Rb2KAuO (space group P4/mmm) / DFT (PBEsol) / elastic Debye temperature 164.9 K
FeCo2 (space group P-6m2), (11-20) face, slab thickness = 4.9 Å / EAM (force field) / surface energy 2.11 J/m²
barium monosulfide (space group P6_3/mmc), (11-20) face, slab thickness = 4.4 Å / DFT (r2SCAN) / surface energy 0.54 J/m²
SrCu2Sb2 (space group P4/nmm) / DFT (r2SCAN) / density of states within about 0.2 eV of the Fermi level 0.296 states/eV per atom
Al2GeSiO7 (space group Cm) / DFT (r2SCAN) / lattice constant a 6.348 Å / lattice constant b 7.812 Å / lattice constant c 4.915 Å / density 3.861 g/cm³ / mean distance to the nearest neighbour 1.696 Å / β of the conventional cell 109.8 °
In2AlP2Sb (space group Imm2), (010) face, slab thickness = 6.4 Å / DFT (r2SCAN) / mean distance to the nearest neighbour 2.533 Å / distance between the film's outermost nuclei 4.959 Å / shortest distance between two atoms 2.400 Å
Ti3TaSi8 (space group Cm), hafnium-on-titanium substitution (site 1 of 2), substituted fraction x = 1/6 / DFT (PBEsol) / substitution energy 0.13 eV
ZrMo2 (space group I41/amd), Sc substituting for Zr, under -0.8% of biaxial strain in the (001) plane, 25% Sc / DFT (r2SCAN) / density of states within about 0.4 eV of the Fermi level 0.658 states/eV per atom
Hf4ZrN5 (space group Immm) / DFT (PBEsol) (remark: doubtful: it includes the strain energy of another functional's geometry) / formation energy -2.02 eV per atom
NaO3Cl (space group P-1) / HSE06@PBE / calculated widest gap near the Fermi level 6.764 eV / calculated gap between filled and empty levels 6.764 eV
WMoGe2Si2 (space group Cmmm) / DFT (PBE) / volume 14.5 Å³ per atom
TaNbAsP (space group Pc), (010) face, slab thickness = 14.3 Å / DFT (PBEsol) / calculated band gap 0.00 eV
SbP2 (space group P21/m), sheet, 2 layers / PBE+D3(BJ) / cleavage energy 0.90 J/m²
BiSbSeTe2, atomically thin sheet / DFT (PBE) / lattice constant a 4.284 Å / lattice constant b 7.422 Å / height between the outermost atoms 7.526 Å
Al3As2Sb (space group P3m1), neutral vacant antimony site (site 2 of 2), relative to the pure elements, supercell of 36 atoms / RPBE+D3 (remark: doubtful: it includes the strain energy of another functional's geometry) / formation energy 3.08 eV
NiHgAl4 (space group R-3m), (11-20) surface, 4.1 Å film / DFT-LDA (remark: doubtful: it includes the strain energy of another functional's geometry) / surface energy 1.47 J/m²
Y3Ag3PbSi2 (space group P-6) / DFT (PBE) / energy of mixing from YAgPb and YAgSi in the P-62m structure 29.97 meV/atom
Ta3TiC4 (space group Cmmm), neutral vacant titanium site, relative to the pure elements, supercell of 32 atoms / DFT (r2SCAN) / formation energy 5.10 eV
Cd5S3Se2 (space group R3m), indium-on-cadmium substitution (site 1 of 5), with 20% indium / DFT (PBEsol) / lattice constant a 4.260 Å / lattice constant c 51.63 Å / mean distance from the doped site to its 4 nearest neighbours 2.631 Å / change in volume per atom 3.508 %
In3GaP2As2 (space group Cm), (010) face, slab thickness = 8.3 Å / MS2 / electron affinity 3.93 eV
WMoTe4 (space group Pmn21), sheet, 1 layer / optB88-vdW / density of states within about 0.2 eV of the Fermi level 0.186 states/eV per atom
RuPd2NiGe2 (space group P-4m2) / MACE-MPA-0 (machine-learned potential) / volume 14.8 Å³ per atom
face-centered cubic cobalt metal, (111) face, slab thickness = 8.1 Å / DFT (PBE) / surface energy 2.06 J/m²; vs experiment: Co (Fm-3m): mean surface energy 2.282 J/m² (high temperature, near melting point)
InAl2As3 (space group Imm2), (010) face, slab thickness = 18.7 Å / DFT (PBE) / mean distance to the nearest neighbour 2.498 Å / distance between the film's outermost nuclei 17.30 Å / shortest distance between two atoms 2.444 Å
HfZrN2 (space group P4/nmm), neutral antisite hafnium on the zirconium sublattice, relative to the pure elements, supercell of 32 atoms / PET-OMAD-S (machine-learned potential) / formation energy 0.06 eV
Ge3Sb2Se6 (space group R3m), silicon-on-antimony substitution (site 2 of 2), with 16.7% silicon / DFT-LDA / density of states within about 0.4 eV of the Fermi level 0.148 states/eV per atom
MgSn4Se3Te2 (space group Cm) / DFT (PBE) (remark: doubtful: the gap is so narrow that the bands may be inverted) / electron effective mass 0.19 electron masses
zirconium diarsenide (space group Pnma), (001) face, slab thickness = 18.2 Å / DFT-LDA / work function 4.54 eV
rhombohedral barium metatitanate, neutral vacant titanium site, supercell of 35 atoms / PBEsol+U / largest spin moment on one atom 0.235 μB
SnS2 (space group Fd-3m) / PET-MAD-S 1.6 (machine-learned potential) / volume 23.6 Å³ per atom
TiCoNiSi6 (space group I4mm), (100) face, slab thickness = 5.5 Å / DFT (PBE) / work function 4.62 eV
YCo3B2 (space group P6/mmm) / AM05 / density of states within about 0.4 eV of the Fermi level 0.603 states/eV per atom